Within ωB97X-D3(BJ), the transition state of the gas-phase insertion Pt(CH3)2(cod) + SiCl2 → Pt(SiCl2CH3)(CH3)(cod) (singlet path; cod: 1,5-cyclooctadiene) is found to have a magnitude of the imaginary frequency of 128 cm-1 and a total Hirshfeld charge on the first reactant's atoms of 0.11 e.

Within one-shot HSE06 on r2SCAN+rVV10 orbitals and geometries, a free-standing (100) film of 2 cation layers cut from polar orthorhombic (Pca21) ZrO2 (polar axis c, in-plane lattice relaxed, with areas as cut, bare) (remark: not checked against measurements; the film left that phase as it relaxed, and what it became depends on the search; the k-mesh can miss a band edge) is found to have an ionisation energy (mean of both faces) of 9.37 eV, an electron affinity (mean of both faces) of 3.03 eV and a computed band gap (counting any surface states) of 6.34 eV.

Hafnium substituting for arsenic in alpha-arsenic triselenide (4e Wyckoff site, 3 Se neighbours, mean distance 2.42 Å) was studied in r2SCAN+rVV10 with HSE06 band edges (remark: a charge may not be stable; a further charge may be stable; this method missed its lab check), where its lowest stable charge equals -3 e.

the ring-opening step cyclo[CCHCHCHCH]* -> CHCHCHCHC* on the Ir(111) surface was studied in harmonic transition-state theory on optB88-vdW//rev-vdW-DF2 (remark: the same calculation in rev-vdW-DF2 missed its lab check on barriers), where its log10 of the forward rate constant in s⁻¹ (200 °C) equals 3.6, its log10 of the forward rate constant in s⁻¹ (300 °C) equals 5.3, its log10 of the forward rate constant in s⁻¹ (400 °C) equals 6.5 and its log10 of the backward rate constant in s⁻¹ (300 °C) equals -1.1.

Cu substitutional at the Mo site of freestanding single-layer 2H-MoS₂ was studied in r2SCAN+rVV10 (remark: such values missed their lab check), where its transition level above valence band (+1/0) equals 0.17 eV, its transition level below conduction band (+1/0) equals 1.60 eV, its transition level relative to the vacuum level (+1/0) equals -5.99 eV, its transition level above valence band (0/-1) equals 1.10 eV, its transition level below conduction band (0/-1) equals 0.67 eV and its transition level relative to the vacuum level (0/-1) equals -5.06 eV.

Within r2SCAN, an O atom (bonded to 3 In and 1 Ga; 2.55 Å from the defect) at interstitial H (charge -1; as a hydroxyl; nearest metals Ga at 2.4 Å, In at 2.6 Å, In at 2.7 Å, In at 2.8 Å and In at 3.2 Å) in amorphous oxide with a metal composition of In:Ga:Zn = 4:1:1 (remark: such values missed their lab check; a learned potential made the glass; metals trap two of the electrons, and in HSE06 such forms are almost never as stable as charge +1; includes a lasting rearrangement of the glass) is found to have a quadrupole coupling C_Q of ¹⁷O of 2.42 MHz and a field-gradient asymmetry η of 0.18.

A C atom (in C10H24N3W; bonded to N and 3 C; one of 2 alike) of the adsorbed product of the step O-H* + W(NtBu)2(NMe2)2 → O-W(NtBu)2(NMe2)* + HNMe2 on (101) face of alpha-cristobalite SiO₂ carrying 4.9 hydroxyls per square nanometre as single silanols (coverage 0.61 × 10¹⁴ cm⁻²) was studied in PBEsol ΔSCF on r2SCAN+rVV10 geometries (remark: not checked against measurements; the product may have lower forms), where its core-level C 1s binding-energy shift (relative to C bonded to N and 3 C in gaseous W(NtBu)2(NMe2)2) equals 0.13 eV.

The reaction Si(nBu)(OH)3 → Si(nBu)(OH)2* + OH* (Si(nBu)(OH)3 = butyltrihydroxysilane) on amorphous HfO₂ with 6.7×10¹⁴ OH/cm² (lateral cell area: 1.19 nm²) was studied in r2SCAN+rVV10 (remark: one patch of a glass that a learned potential made; other bonds change too), where its Bader charge of the reacting Hf atom at the transition state equals 2.73 e and its Bader charge of the reacting Si atom at the transition state equals 3.19 e.

the gas-phase abstraction Ru(cymene)(tmm) + OH → Ru(cyclo[C(C(CH3)2)CHCHC(CH3)CHCH])(tmm) + H2O (cymene: p-cymene, tmm: trimethylenemethane) was studied in PBE0-D3(BJ)//ωB97X-D3(BJ) (remark: the same calculation in ωB97M-V missed its lab check on activation energies), where its activation enthalpy at 298 K (from separated reactants, doublet path) equals -42.8 kJ/mol.

Within HSE06, a Si atom (bonded to 4 N at 1.72 to 1.79 Å; 1.3 Å into the amorphous Si3N4 from the interface) in a stack of Si3N4 on Si(111) (remark: one small model of the interface) is found to have an intrinsic-atomic-orbital (IAO) charge of Si (ground state) of 1.44 e.

An O atom (bonded to 1 Ga and 3 Zn at 1.88 to 2.13 Å) in amorphous InGaZnO₄ generated with a cooling rate of 3 K/ps (pristine structure from quench run 8) was studied in LAK on r2SCAN geometries (remark: such values missed their lab check; a learned potential made the glass), where its quadrupole coupling C_Q of ¹⁷O equals 2.22 MHz.

the gas-phase dissociative ionization e⁻ + SiCpCl3 → SiCpCl2 + Cl⁺ + 2 e⁻ was studied in r2SCAN-D4//ωB97X-D3(BJ) (remark: not checked against measurements), where its thermochemical threshold energy at 0 K equals 17.66 eV.

Within r2SCAN, NiZr₃O (Cmcm, #63) (structure optimized with r2SCAN, axes chosen so that b > c > a) is found to have a ballistic conductance per area (across the (111) plane) of 0.540 ×10¹⁵ S/m².

Within DD-r2SCAN, Rh on Si's site in 3C-SiC (F-43m) (in its lowest form at each charge) (remark: the spin is unsure; not checked against measurements) is found to have a lowest principal value of the elastic dipole (positive if it expands the crystal) (charge -1, Fermi level at the valence band top) of 5.0 eV, a middle principal value of the elastic dipole (positive if it expands the crystal) (charge -1, Fermi level at the valence band top) of 11.2 eV and a highest principal value of the elastic dipole (positive if it expands the crystal) (charge -1, Fermi level at the valence band top) of 11.2 eV.

Within LAK, YIr3 (R-3m) (r2SCAN structure) is found to have a ballistic conductance per area (across the (0001) plane) of 0.507 ×10¹⁵ S/m², a ballistic conductance per area (across the (10-10) plane) of 0.455 ×10¹⁵ S/m², a ballistic conductance per area (across the (11-20) plane) of 0.453 ×10¹⁵ S/m² and a ballistic conductance per area (across the (10-11) plane) of 0.459 ×10¹⁵ S/m².

a substitutional nitrogen impurity (N_O) in amorphous In-Ga-Zn-O of composition In:Ga:Zn = 3:2:1 (oxygen position formerly bound to zinc (2.01 Å) and indium (2.04, 2.10 Å), electron chemical potential at the CBM, atomic references ½N₂ and ½O₂) was studied in r2SCAN (remark: a learned potential made the glass; not checked against measurements, and a related check on crystals missed; a single hole may be bound too weakly; one site in one model), where its formation energy (charge 0) equals 4.49 eV.

Within r2SCAN+rVV10, the ligand transfer O* + SF4 → O-SF3* + F*, which hands F to a top Sn atom (originally bonded to 5 O) on clean SnO₂(110) (rutile) (lateral cell area of 1.29 nm²) (remark: not checked against measurements; sensitive to the slab's thickness) is found to have a reaction energy (from the separated reactants to the product) of -2.10 eV.

Within r2SCAN+rVV10, initially bare bixbyite In2O3(111), after adsorbing 6.8 HCl per nm² (1.78 nm² cell) (remark: a rebuilt layer, which a real surface needn't reach) is found to have a mean Bader charge before the modification (surface In bonded to 1 Cl of the added atoms) of 1.90 e, a mean Bader charge after the modification (surface In bonded to 1 Cl of the added atoms) of 1.94 e, a mean length of the intact back bonds to O before the modification (surface In bonded to 1 Cl of the added atoms) of 2.153 Å and a mean length of the intact back bonds to O after the modification (surface In bonded to 1 Cl of the added atoms) of 2.174 Å.

An O atom (bonded to 1 In and 3 Zn; 3.00 Å from the defect) at an O vacancy holding one H (charge -1; as H on metal; the missing O was bonded to 1 In, 1 Ga and 1 Zn; nearest metals Ga at 1.8 Å, Zn at 2.1 Å, In at 2.7 Å, In at 3.0 Å and Zn at 3.0 Å) in amorphous oxide with a metal composition of In:Ga:Zn = 5:1:6 was studied in r2SCAN (remark: such values missed their lab check; a learned potential made the glass; it may ionize in a larger cell; metals trap two of the electrons, and in HSE06 such forms are almost never as stable as charge +1; includes a lasting rearrangement of the glass), where its quadrupole coupling C_Q of ¹⁷O equals 1.53 MHz and its field-gradient asymmetry η equals 0.40.

An oxygen interstitial defect in AlTi₂C (P6₃/mmc, #194) (most stable position, O coordination: 3 Al + 2 Ti, O precursor: H₂O, by-product: H₂) was studied in r2SCAN (remark: not checked against measurements), where its solution energy (without zero-point energy) equals -1.55 eV and its solution energy (with zero-point energy) equals -1.78 eV.

CH₃C(ad) on Rh(111) precovered with the same species at an areal density of 6.0 nm⁻² (simulation cell of 1.01 nm² in the surface plane) was studied in rev-vdW-DF2, where its shortest bond from adsorbate C to surface Rh equals 1.96 Å, its C-C bond length within the adsorbate equals 1.49 Å and its C-H bond length within the adsorbate equals 1.10 Å.

Within PBEsol, HfO₂ + 3.12 at.% Sr (cation basis), orthorhombic Pbca, antipolar, with 1.56% of O sites empty to balance the dopant charge (in-plane lattice fixed to the polar phase's (111) plane at +1% biaxial strain, most stable orientation of this phase, one Hf₃₁SrO₆₃ special quasirandom structure) (remark: not checked against measurements) is found to have an energy relative to the polar Pca21 film of -11.6 meV per formula unit.

a single Ta adatom on Ni(111) was studied in r2SCAN+rVV10 (remark: this method missed its lab check on metal adatoms), where its adsorption energy from the free atom (negative if bound) equals -6.509 eV.

SiI2 adsorbed on Si-terminated MnP-type RhSi(011) (axes b < a < c) was studied in rev-vdW-DF2 (remark: some starts fell apart, so it may be short-lived), where its shortest bond from adsorbate I to surface Rh equals 3.16 Å, its shortest bond from adsorbate Si to surface Rh equals 2.33 Å, its shortest bond from adsorbate I to surface Si equals 2.78 Å and its longest I-Si bond length within the adsorbate equals 2.71 Å.

Within r2SCAN+rVV10, the reaction H* + H* → H2(g) (recombinative desorption) at neighbouring atoms of two dimers in one row (Ge-H and Ge-H) on otherwise clean Ge(001)-2×1 with one C atom as the first atom's dimer partner (2.56 nm² slab cell) (remark: this method missed its lab check on barriers; a spin crossing wasn't calculated) is found to have an activation barrier of 1.64 eV.

Within r2SCAN+rVV10//rev-vdW-DF2, the bond scission of adsorbed HN(CH₃)₂ that gives CH₃NHCH₂* and H* on ruthenium (0001) (remark: the same calculation in rev-vdW-DF2 missed its lab check) is found to have an activation barrier from the adsorbed reactant of 0.65 eV and an energy of the transition state relative to the gas-phase reactant of -0.96 eV.

Within r2SCAN, Cr on La's site in hexagonal La2O3 (P-3m1) (in its lowest form at each charge) (remark: the supercell may bias an open shell's anisotropy; not checked against measurements) is found to have a lowest principal value of the elastic dipole (positive if it expands the crystal) (charge +1, Fermi level at the valence band top) of -8.9 eV, a middle principal value of the elastic dipole (positive if it expands the crystal) (charge +1, Fermi level at the valence band top) of -8.8 eV and a highest principal value of the elastic dipole (positive if it expands the crystal) (charge +1, Fermi level at the valence band top) of 3.3 eV.

An oxygen divacancy in HZO (Pc, #7) (polar orthorhombic phase, Hf and Zr in alternate (001) planes, charge -1, spin 1/2, on the O site with 2 Hf and 2 Zr at a mean 2.19 Å and the O site with 2 Hf and 2 Zr at a mean 2.19 Å, about C1 symmetry, nucleus: Zr with 6 O at 2.07 to 2.24 Å, 3.4 Å from the atom with the most spin) was studied in DD-PBE0 on HSE06 geometries (remark: not checked against measurements; this charge is never the stable one), where its quadrupole coupling eQVzz/h of ⁹¹Zr equals -34.9 MHz.

Within r2SCAN on HSE06 geometries, silicon substituting for aluminum in aluminum nitride (charge 0, spin 1/2, about Cs symmetry, nucleus: Al with 4 N at 1.88 to 1.95 Å, 2.85 Å from the atom with the most spin, mean of 2 alike) (remark: this charge is never the stable one) is found to have a quadrupole coupling eQVzz/h of ²⁷Al of -2.65 MHz and a net spin on the atom (in its Voronoi cell) of 0.107 electrons.

An O atom (bonded to 1 Ga and 2 Zn at 1.90 to 1.96 Å) in a-Ga-Zn-O (cation ratio Ga:Zn = 1:5) (pristine structure from quench run 2) was studied in LAK on r2SCAN geometries (remark: such values missed their lab check; a learned potential made the glass), where its quadrupole coupling C_Q of ¹⁷O equals 5.50 MHz.

gaseous IrO (name: iridium monoxide) was studied in ωB97M-V//ωB97X-D3(BJ) (remark: not checked against measurements; includes a large, rough spin-orbit shift; a ground state's spin is unsure), where its vertical electron affinity equals 1.89 eV and its adiabatic electron affinity equals 1.89 eV.

Within LAK on r2SCAN geometries, an O atom (bonded to 4 In; 2.73 Å from the defect) at interstitial H (charge -1; as H on metal; nearest metals In at 1.9 Å, In at 2.3 Å, Zn at 2.6 Å, Zn at 2.9 Å and In at 3.2 Å) in a-In-Zn-O (cation ratio In:Zn = 5:1) (remark: such values missed their lab check; a learned potential made the glass; usually not the lowest form at this charge) is found to have a quadrupole coupling C_Q of ¹⁷O of -1.72 MHz.